DFT results

alpha-Al by DFT (PBEsol) => D(E) averaged from about 0.2 eV below to about 0.2 eV above E$_{F}$ 0.409 states/eV per atom, Fermi velocity averaged over the Fermi surface 14.47 10⁵ m/s
In$_{5}$Sb$_{4}$As [R3m], uniaxial [0001] strain of +1.5% by DFT (LDA) => D(E) averaged from about 0.2 eV below to about 0.2 eV above E$_{F}$ 0.036 states/eV per atom
Sr2CoMnO5 [P4/mmm], +1.2% uniaxial strain along [001] by DFT (PBE) => D(E) averaged from about 0.2 eV below to about 0.2 eV above E$_{F}$ 0.664 states/eV per atom, spin polarization near the Fermi level -77.16 %, largest single-site spin moment (m$_{max}$) 2.957 Bohr magnetons, E(ε) − E(0) 1.072 meV/atom, applied uniaxial stress (σ > 0 for tension) 2.342 GPa
HfTiGe$_{2}$ [Pmma] by PW91 => D(E) averaged from about 0.2 eV below to about 0.2 eV above E$_{F}$ 0.488 states/eV per atom